Simulation summary

## monoclinic Ba2InPPb [P2_1/m]
r2SCAN+rVV10 results
L* value: 69
CIELAB red-green coordinate a*: 2
CIELAB b* (+ yellow, − blue): 3
CIE 1976 a,b chroma: 4

## tetragonal CrSi2Ti2 [P4/mbm]
DFT-r2SCAN results
L* value: 79
CIELAB red-green coordinate a*: -1
CIELAB b* (+ yellow, − blue): 2
CIE 1976 a,b chroma: 2

## Ni5Zn4Ga [P4/mmm]
DFT-r2SCAN results
L* value: 79
CIELAB red-green coordinate a*: 0.00
CIELAB b* (+ yellow, − blue): 16
CIE 1976 a,b chroma: 16

## rhombohedral Co3Ga3Ge [R-3m]
DFT-r2SCAN results
L* value: 74
CIELAB red-green coordinate a*: 1
CIELAB b* (+ yellow, − blue): 17
CIE 1976 a,b chroma: 17

## tetragonal Pd2SnY2 [P4/mbm]
DFT-r2SCAN results
L* value: 75
CIELAB red-green coordinate a*: 1
CIELAB b* (+ yellow, − blue): 0.00
CIE 1976 a,b chroma: 2

## tetragonal CaCu8Sb4 [I4/m]
DFT-r2SCAN results
L* value: 77
CIELAB red-green coordinate a*: 0.00
CIELAB b* (+ yellow, − blue): 0.00
CIE 1976 a,b chroma: 0.00

## Ba2Sb3 [Immm]
r2SCAN+rVV10 results
L* value: 75
CIELAB red-green coordinate a*: 2
CIELAB b* (+ yellow, − blue): 0.00
CIE 1976 a,b chroma: 2

## monoclinic C3Er2Mo2 [C2/m]
DFT-r2SCAN results
L* value: 71
CIELAB red-green coordinate a*: 1
CIELAB b* (+ yellow, − blue): 1
CIE 1976 a,b chroma: 1

## rhombohedral Ba2GaPPt6 [R-3m]
DFT-r2SCAN results
L* value: 76
CIELAB red-green coordinate a*: -2
CIELAB b* (+ yellow, − blue): 2
CIE 1976 a,b chroma: 2

## tetragonal AuHfNb [P4/nmm]
DFT-r2SCAN results
L* value: 76
CIELAB red-green coordinate a*: -1
CIELAB b* (+ yellow, − blue): -2
CIE 1976 a,b chroma: 3

## rhombohedral Ir3MnNp2 [R-3m]
DFT-r2SCAN results
L* value: 81
CIELAB red-green coordinate a*: 2
CIELAB b* (+ yellow, − blue): 4
CIE 1976 a,b chroma: 5

## monoclinic Al3Au2Ca [C2/m]
DFT-r2SCAN results
L* value: 80
CIELAB red-green coordinate a*: 2
CIELAB b* (+ yellow, − blue): 4
CIE 1976 a,b chroma: 5